crystal	space group	theory	result
Ti4InSiN2	No. 187	PET-OMat-S (machine-learned potential)	shear modulus (Hill average) 92.03 GPa; Young's modulus (Hill average) 229.5 GPa; elastic constant C11 253.3 GPa; elastic constant C12 86.38 GPa; elastic constant C13 102.2 GPa; elastic constant C33 273.4 GPa
ZnAl2SnN4	No. 82	MACE-MPA-0+D3(BJ) (machine-learned potential)	shear modulus (Hill average) 85.24 GPa; Young's modulus (Hill average) 220.6 GPa; elastic constant C11 239.9 GPa; elastic constant C12 149.1 GPa; elastic constant C13 147.4 GPa; elastic constant C33 238.4 GPa
RbNaTe	P4/nmm	PET-OMat-S (machine-learned potential)	shear modulus (Hill average) 8.35 GPa; Young's modulus (Hill average) 21.19 GPa; elastic constant C11 28.87 GPa; elastic constant C12 5.92 GPa; elastic constant C13 10.99 GPa; elastic constant C33 23.82 GPa
CaCAs2	R-3m	PET-MAD-S 1.6 (machine-learned potential)	shear modulus (Hill average) 5.07 GPa; Young's modulus (Hill average) 14.47 GPa; elastic constant C11 34.87 GPa; elastic constant C12 23.77 GPa; elastic constant C13 29.24 GPa; elastic constant C33 91.69 GPa
CoCuPd8	Cmmm	EAM (force field)	shear modulus (Hill average) 51.77 GPa; Young's modulus (Hill average) 142.1 GPa; Poisson's ratio (Hill average) 0.372; longitudinal speed of sound in a polycrystal 4.720 km/s; transverse speed of sound in a polycrystal 2.130 km/s; elastic Debye temperature 295.5 K
Hg4SSeTe2	No. 156	PBEsol	shear modulus (Hill average) 13.45 GPa; Young's modulus (Hill average) 36.80 GPa; elastic constant C11 65.21 GPa; elastic constant C12 39.98 GPa; elastic constant C13 33.19 GPa; elastic constant C33 75.69 GPa
ordered InSb0.25As0.75	No. 221	PET-OMAD-S (machine-learned potential)	shear modulus (Hill average) 20.68 GPa; Young's modulus (Hill average) 55.47 GPa; highest zone-centre vibration of the computed cell 171.6 cm⁻¹; energy of mixing from InAs and InSb in the Fm-3m structure 30.34 meV/atom; Poisson's ratio (Hill average) 0.341
KGaSnS4	No. 82	rev-vdW-DF2	shear modulus (Hill average) 10.85 GPa; Young's modulus (Hill average) 27.52 GPa; elastic constant C11 42.84 GPa; elastic constant C12 10.98 GPa; elastic constant C13 12.79 GPa